DFT results

Task: estimate the r2SCAN result for Zn3(PO4)2·H2O in P21/c, No. 14.
Answer: distance to the next valence band 0.00 eV

Task: estimate the r2SCAN+rVV10 result for HgZnTe2 in Pmc21.
Answer: distance to the next valence band 0.02 eV

Task: estimate the r2SCAN+rVV10 result for Rb2NaAsBr6 in P21/c.
Answer: distance to the next valence band 0.00 eV

Task: estimate the r2SCAN+rVV10 result for Ca5SnTe6 in C2/m.
Answer: distance to the next valence band 0.32 eV